{"formula": "amorphous oxide of Ga and Zn in the atomic ratio 1:2", "case": "O atom (neighbours Ga at 1.87 Å (which has 4 O), Zn at 1.97 Å (4 O), Zn at 2.03 Å (4 O), Zn at 2.43 Å (5 O); 2.29 Å from the defect) at an O vacancy (charge +2; the missing O was bonded to 1 Ga and 2 Zn; nearest metals Zn at 2.0 Å, Ga at 2.0 Å, Zn at 2.2 Å, Ga at 3.2 Å and Zn at 3.2 Å)", "xc": "HSE06 on r2SCAN geometries", "remark": "such values missed their lab check; a learned potential made the glass; includes a lasting rearrangement of the glass", "¹⁷O quadrupole coupling constant (C_Q) [MHz]": 4.41, "electric-field-gradient (EFG) asymmetry η": 0.75}
{"formula": "reaction Al(C2H5)2(EtCp)* → Al(C2H5)2* + (EtCp)* on Al-terminated RuAl(100)", "xc": "r2SCAN+rVV10//rev-vdW-DF2", "remark": "the same calculation in rev-vdW-DF2 missed its lab check; an adsorbate's ring lies on the surface, and has nearly left its metal; no saddle, and the path may rise further", "peak energy of the proposed reaction pathway with respect to the adsorbed reactant [eV]": 0.16}
{"formula": "NH₂-terminated α-cristobalite SiO₂(101) (4.9 NH₂/nm²)", "case": "band of the antisymmetric N-H stretch of weakly hydrogen-bonded NH2 bonded to Si (2 modes per cell) at the reacting site after the step N-H* + HfCl4 → N-HfCl3* + HCl, 1.6 nm² surface cell", "xc": "r2SCAN+rVV10", "remark": "not checked against measurements; one of several forms of this termination; the product may have lower forms", "IR intensity per cell with the field normal to the surface [km/mol]": 9.0}
{"formula": "HfO₂-on-silicon system with (001) substrate orientation", "case": "O atom (bonded to 1 Si at 1.64 Å and 1 Hf at 2.02 Å with an angle of 140°; 4.0 Å from the defect's centre; 0.8 Å into the amorphous HfO2 from the interface) at a Si dangling bond (backed by three Si) with N in place of the Si (charge 0; 1.2 Å into the Si from the interface) in a stack", "xc": "r2SCAN ΔSCF on HSE06 geometries", "remark": "atoms' shifts narrowly missed their lab check; one small model of the interface", "O 1s core-level shift relative to the same atom in the defect-free structure [eV]": -0.46}
{"formula": "gaseous CuF(dmap)", "case": "name: (1-dimethylamino-2-propoxo)fluorocopper", "xc": "binary-encounter-Bethe (BEB) theory on G0W0 levels//ωB97X-D3(BJ)", "remark": "not checked against measurements", "Maxwellian electron-impact ionization rate coefficient at Te = 2 eV [m³/s]": 3.3e-16, "Maxwellian electron-impact ionization rate coefficient at Te = 3 eV [m³/s]": 2.9e-15, "Maxwellian electron-impact ionization rate coefficient at Te = 5 eV [m³/s]": 2.1e-14, "Maxwellian electron-impact ionization rate coefficient at Te = 10 eV [m³/s]": 1.2e-13}
{"formula": "wurtzite GaN with Mg on 12.5% of the cation sites and Sn on 12.5% of the cation sites", "case": "stress-free, one quasi-random Ga36Mg6Sn6N48 cell", "xc": "r2SCAN", "remark": "not checked against measurements", "a [Å]": 3.248, "lattice parameter c [Å]": 5.256}
{"formula": "clean Co(0001) surface", "case": "surface Co atom (bonded to 9 Co, and to Cl of the adsorbate; level with the adsorbate-free surface's top heavy atom; one of 3 alike) beside the adsorbed product of the step SiCl4 → SiCl3* + Cl*, θ = 1.19 nm⁻²", "xc": "r2SCAN ΔSCF on r2SCAN+rVV10 geometries", "remark": "its lab check passed, but had no case like this; the product may have lower forms; about the mean of a spin-split line", "Co 2p3/2 CLS relative to the substrate component [eV]": -0.18, "initial-state contribution to the substrate-referenced cobalt 2p3/2 binding-energy shift [eV]": -0.17, "ΔBE_final(Co 2p3/2) vs. substrate peak [eV]": -0.01}
{"formula": "amorphous oxide of In and Ga in the atomic ratio 1:2", "case": "O atom (neighbours Ga at 1.79 Å (which has 4 O), Ga at 1.91 Å (5 O), In at 2.11 Å (5 O), In at 2.51 Å (6 O); 2.61 Å from the defect) at interstitial H (charge -1; as H on metal; nearest metals Ga at 1.6 Å, In at 2.5 Å, Ga at 2.7 Å, Ga at 2.8 Å and In at 3.5 Å)", "xc": "LAK ΔSCF on r2SCAN geometries", "remark": "not checked against measurements; a learned potential made the glass; usually not the lowest form at this charge; includes a lasting rearrangement of the glass; without the cell's charged background, about 0.2 eV higher per unit of positive charge", "O 1s core-level binding energy shift relative to the O average in the defect-free film [eV]": 0.24}